Computed values

| Compound | Symmetry | System | Theory | Remark | ¹³C isotropic hyperfine parameter a_iso [MHz] | Axial component b of the carbon-13 hyperfine tensor (A∥ = a + 2b) [MHz] |
|---|---|---|---|---|---|---|
| 3C-SiC | F-43m | silicon interstitial, 3C polytype, charge +1, spin 1/2, about Cs symmetry, nucleus: C with 4 Si at 1.75 to 1.93 Å, 1.75 Å from the atom with the most spin | r2SCAN on HSE06 geometries | this charge is never the stable one; the state is in doubt; in a test radical the isotropic part was over 25% off the all-electron value | 15.5 | 2.85 |